DFT results

DFT (PBE) run on CdHgZn2Te4 (Cm) finished: shortest Cd nearest-neighbour distance = 2.844 Å, longest center-to-vertex distance in the Cd coordination polyhedron = 2.848 Å
r2SCAN+rVV10 run on LaYCo4P4 (C2/m), spin polarization neglected finished: DOS within ~0.2 eV of E_F = 1.197 states/eV per atom
DFT (PBEsol) run on Ba2HfNbO6 (P4/mmm), +4.5% shear strain between [001] and [110] finished: theoretical electronic band gap = 0.00 eV
DFT (PBE) run on HgMnSSe (P3m1) (remark: not the ground state) finished: heat of formation = -0.30 eV per atom
GW (G₀W₀@PBE) run on ScAlO3 (R3c) finished: theoretical electronic band gap = 7.24 eV
Tersoff (force field) run on GeSi11 (Pmm2) finished: Debye temperature (elastic) = 545.4 K
rVV10 run on HfPtSi (F-43m) finished: directional harmonic mean hole mass ⟨1/m_h*⟩⁻¹ = 0.395 m_0, modulus of rigidity (Hill average) = 58.77 GPa, Young's modulus (Voigt–Reuss–Hill average) = 156.5 GPa, elastic tensor component C11 = 209.7 GPa, elastic tensor component C12 = 126.7 GPa
DFT (r2SCAN) run on hexagonal MoP, [0001] axis strained uniaxially by -2.4% finished: DOS within ~0.2 eV of E_F = 0.412 states/eV per atom, average Fermi velocity = 5.937 10⁵ m/s, strain energy = 11.32 meV atom⁻¹, uniaxial stress σ (positive in tension) = -10.38 GPa
GFN1-xTB (tight binding) run on ordered Zr0.25Ti0.75O2 (Cmmm), ε_biax = -2.4% in the (010) plane, all other strains zero (remark: doubtful) finished: average electron effective mass = 1.45 m_0
PET-OMAD-S (machine-learned potential) run on Si2N2O (Cmc21), pressure: 4 GPa (remark: without LO-TO splitting) finished: highest-frequency Γ mode without LO–TO splitting = 1060 cm-1
LAK run on ordered In0.75Al0.25Sb (Pmm2) finished: theoretical electronic band gap = 0.45 eV
DFT (r2SCAN) run on HfNbC2 (R-3m) finished: D_calc = 10.41 g cm⁻³, mean nearest-neighbour distance = 2.266 Å, cell length a = 3.215 Å, cell length c = 15.80 Å, mean Nb-site bond distance (CN = 6) = 2.256 Å